Simulation summary

m-ZrO<sub>2</sub>, defect pair of a fluorine atom occupying an oxygen lattice site and a magnesium atom occupying a zirconium lattice site, charge 0, spin 1/2, on the O site with 3 Zr at a mean 2.09 Å, about C1 symmetry, nucleus: Zr with 7 O at 2.05 to 2.25 Å, 2.25 Å from the atom with the most spin; DD-PBE0 on HSE06 geometries (remark: this charge is never the stable one; the isotropic part lacks core polarization); axial ⁹¹Zr hyperfine coupling b (A∥ = a + 2b): 0.41 MHz
ordered Hf<sub>0.5</sub>Zr<sub>0.5</sub>O<sub>2</sub> (space group Pc), defect pair of a fluorine atom occupying an oxygen lattice site and a titanium atom occupying a hafnium lattice site, polar orthorhombic phase, Hf and Zr in alternate (001) planes, charge +2, spin 1/2, on the O site with 1 Hf and 2 Zr at a mean 2.11 Å, about C1 symmetry, nucleus: Zr with 7 O at 2.02 to 2.36 Å, 2.36 Å from the atom with the most spin; PBEsol on HSE06 geometries (remark: hardly checked against measurements for such a metal; the isotropic part lacks core polarization); axial ⁹¹Zr hyperfine coupling b (A∥ = a + 2b): -0.71 MHz